DFT results

When gaseous ZrCl3(OAc) (name: (acetato)trichlorozirconium) is calculated with ωB97M-V without VV10//ωB97X-D3(BJ), the dipole moment is 4.52 D.
We ran ωB97X-D3(BJ) on gaseous Mo(C6H6)(CO)2 (name: (benzene)dicarbonylmolybdenum) and found that its zero-point energy is 3.262 eV.
When the reaction Ru(CH2CHCH2)2(cod)* + O* → Ru(cyclo[CCH2CH2CHCHCH2CH2CH])(CH2CHCH2)2* + OH* on Ru(0001) (cod: 1,5-cyclooctadiene) is calculated with rev-vdW-DF2, the C-H distance in the transition state (breaking bond) is 1.36 Å, the H-O distance in the transition state (forming bond) is 1.33 Å, the magnitude of the transition state's imaginary frequency (rigid slab) is 1299 cm-1, the net Bader charge on the adsorbate in the transition state is -0.83 e and the zero-point correction to the forward barrier is -0.17 eV.
We ran DFT-PBEsol on Cl on C's site in rock-salt TiC [Fm-3m] (remark: not checked against measurements) and found that its relaxation volume is 9.8 Å³, its slope of the formation energy with tensile biaxial strain in the (001) plane is -254 meV/% and its slope of the formation energy with tensile strain under uniaxial stress along [100] is -104 meV/%.
When C at the Σ7 (321)[1̄11] STGB of bcc W (solute coverage of one atom per 0.94 nm²) is calculated with DFT-PBEsol (remark: only its sign in r2SCAN was checked against measurements), the Rice-Wang change in the work of separation per solute atom (negative if embrittling) (solute at its most stable site on either fracture surface) is 0.20 eV.
We ran ωB97M-V/C-PCM//B3LYP-D4 with no outer waters on the aqueous equilibrium [In(H2O)6]³⁺ + C9H6NO⁻ ⇌ [In(C9H6NO)(H2O)4]²⁺ + 2 H2O (ligand, in any protonation state: 8-hydroxyquinolinate) (remark: the same calculation in ωB97M-V/SMD missed its lab check; a structure keeps a stray imaginary mode) and found that its log10 of the binding constant at 25 °C is 33.9.
When heavily zirconium-doped In₂O₃ (Ia-3) with 6.25% indium-site substitution (1.9×10²¹ cm⁻³) (ordered array of neutral impurities, 6 nearest-neighbor O, pure host's r2SCAN lattice, local symmetry 2, spin-orbit coupling neglected) is calculated with LAK on r²SCAN geometries (remark: the same calculation in HSE06 missed its lab check; another form is close in energy, and other methods may prefer it), the calculated change in the band gap on doping (between the host-like band edges) is 0.228 eV.
We ran DFT-HSE06 on (C_O + F) near the a-SiO₂/a-InGaZnO₄ interface (model 2) (z = 2.0 Å into amorphous InGaZnO₄, with z = 0 at interface 1) (remark: one site in one model; includes a wider rearrangement of the stack; not checked against measurements) and found that its binding energy (positive if bound) relative to a free F atom (charge +1 before and after) is 3.57 eV.
When a freestanding 0.99-nm-thick (110)-oriented thin film of tetragonal Al₂Cu [#140] (9 atomic planes, both surfaces truncated at the Al plane 1.35 Å above the next Al plane, ordered array of 4.9 O adatoms per nm² on the upper surface) is calculated with DFT-r2SCAN, the density of states at the Fermi level (per atom of the conductor) is 0.365 states/(eV atom).
We ran HSE06 ΔSCF on r²SCAN+rVV10 geometries on an F atom (bonded to C; one of 5 alike) of intact adsorbed hexafluoroacetylacetone (enol) on monoclinic HfO₂(1̄11) hydroxylated to 2.3 bridged and 2.3 terminal OH groups/nm² (adsorbed at an areal density of 0.76/nm²) (remark: its lab check passed, but had no case like this; at best metastable, as a reacted form is lower; a bond of the surface opens) and found that its core-level F 1s binding energy (from the vacuum level of the adsorbate-free surface, calibrated to one measured line) is 693.59 eV.
We ran DFT-r2SCAN on cubic Ga₂LiRh [#225] (remark: not checked against measurements) and found that its product ρλ of resistivity and mean free path (constant mean free path) is 8.20 ×10⁻¹⁶ Ω m².
We ran DFT-HSE06 on mitrofanovite Pt₃Te₄ [#166] (geometry optimized at the r²SCAN level) (remark: without dispersion, so weakly bound layers or chains may lie too far apart) and found that its mean Fermi velocity is 8.16 ×10⁵ m/s.
When an indium–phosphorus divacancy (Vac(In)–Vac(P)) in cubic InP [#216] (charge +1, spin 1/2, about Cs symmetry, nucleus: In with 4 P at 2.56 Å, 4.8 Å from the atom with the most spin) is calculated with r²SCAN on HSE06 geometries, the net spin on the atom (in its Voronoi cell) is -0.002 electrons.
When the reaction Al(CH3COO)2* + CH3COOH(g) → Al(CH3COO)3* + H* (on O) at a top Al atom (originally bonded to 3 O) on unmodified α-Al₂O₃(0001) surface (1.37 nm² supercell) is calculated with ωB97M-V//r²SCAN+rVV10 (remark: not checked against measurements; a state may be metastable), the reaction energy of the ligand's uptake is -2.46 eV.
When the reaction AlH(Cp)* → Al(Cp)* + H* on Al-terminated RuAl(100) is calculated with rev-vdW-DF2, the Al-H distance in the transition state (breaking bond) is 2.56 Å, the magnitude of the transition state's imaginary frequency (rigid slab) is 84 cm-1, the net Bader charge on the adsorbate in the transition state is -0.82 e and the zero-point correction to the forward barrier is -0.04 eV.
When the reaction SiHCl* → Si* + HCl(g) (elimination from an adsorbed fragment; the group's Cl leaves with one of its own H atoms) bridging the two atoms of one dimer (Si and Si) on otherwise clean Si(001)-(2×1) surface (2.36 nm² supercell) is calculated with r²SCAN+rVV10 (remark: not checked against measurements; the path was followed in a higher electronic state; the products lie above the transition state; the saddle covers only part of the step), the overall barrier (largest rise from any state to a later one, desorption included) is 2.62 eV.
When cadmium-doped ZrO₂, monoclinic P21/c polymorph, 6.25% cation-site substitution, 3.12% of O sites vacant as compensation (cell and ions relaxed to zero stress, single Zr₃₀Cd₂O₆₂ SQS cell) is calculated with HSE06 on r²SCAN+rVV10 geometries (remark: not checked against measurements), the energy relative to the polar Pca21 phase is -55.8 meV per formula unit.
We ran r²SCAN+rVV10 on one Nb atom on defect-free freestanding single-layer GaS (remark: not checked against measurements; the top is a crossing of two electronic states; a trap on the path costs more to leave; the highest hop lies on one face, not in the crossing) and found that its barrier to pass through the sheet from where it lands is 0.11 eV.
We ran r²SCAN+rVV10 on a substitutional silver impurity at the boron site (Ag(B)) in hexagonal BN (remark: the spin is unsure) and found that its unpaired electrons (charge 0) is 2, its unpaired electrons (charge -1) is 1 and its unpaired electrons (charge -2) is 0.0.
We ran transition-state theory on optB88-vdW//r²SCAN+rVV10 on the reaction O-H* + Ru(EtCp)2 → O-Ru(EtCp)* + EtCpH (Ru(EtCp)2 = bis(ethylcyclopentadienyl)ruthenium) at a full inhibitor layer of trimethoxy(propyl)silane (bound by Si(nPr)(OMe)3 + H* → SiC5H13O2* + CH4O; 2.3 per nm²), less one molecule per cell, on hydroxylated m-ZrO₂(1̄11) with 4.5 bridging OH/nm² (10 Pa gas pressure, 1.33 nm² cell) (remark: not checked against measurements; with estimated vibrations) and found that its log10 of the net rate per site in s⁻¹, ignoring competing reactions (150 °C) is -21.8, its log10 of the net rate per site in s⁻¹, ignoring competing reactions (250 °C) is -16.6 and its log10 of the net rate per site in s⁻¹, ignoring competing reactions (350 °C) is -14.2.
We ran ωB97M(2) with measured sublimation enthalpies and rev-vdW-DF2's formation energy of the solid on the reaction Sc(N(CH3)2)3(g) + 3 Al(C2H5)3(g) → Al3Sc(s) + 3 CH3NCH2(g) + 9 C2H4(g) + 6 H2(g) (remark: the same calculation in ωB97M-V missed its lab check) and found that its reaction enthalpy at 298 K is 9.66 eV.
When a surface O atom (bonded to 2 Ga, and to B of the adsorbate; 0.3 Å below the adsorbate-free surface's top heavy atom) beside intact adsorbed BF3 on clean surface of InGaZnO₄ in the amorphous phase (adsorbed at an areal density of 0.86/nm²) is calculated with HSE06 ΔSCF on r²SCAN+rVV10 geometries (remark: its lab check passed, but had no case like this; one small patch, and a learned potential made the glass), the core-level O 1s binding energy (from the vacuum level of the adsorbate-free surface, calibrated to one measured line) is 537.92 eV and the core-level O 1s binding-energy shift (relative to the substrate's own line) is 1.88 eV.
When MoO2I adsorbed on Mo(321) is calculated with detailed balance with unit sticking on r²SCAN+rVV10//rev-vdW-DF2 (remark: the same calculation in rev-vdW-DF2 missed its lab check on binding energies; some starts fell apart, so it may be short-lived), the log10 of the desorption rate constant in s⁻¹ (200 °C) is -59.3, the log10 of the desorption rate constant in s⁻¹ (300 °C) is -45.7 and the log10 of the desorption rate constant in s⁻¹ (400 °C) is -36.1.
We ran r²SCAN ΔSCF on r²SCAN+rVV10 geometries on an N atom (in C8H26N4Zr; bonded to H, 2 C and Zr; donating an H bond to O; one of 2 alike) of reacted Zr(NMe2)4 (turned into C8H26N4Zr (with H2 from the slab, on O)) on amorphous SiO₂ with 4.1 OH groups/nm² (adsorbed at an areal density of 0.69/nm²) (remark: its lab check passed, but had no case like this; one small patch, and a learned potential made the glass; the surface is metastable, as it has a lower form; other products may be lower) and found that its core-level N 1s binding energy (from the vacuum level of the adsorbate-free surface, calibrated to one measured line) is 405.37 eV.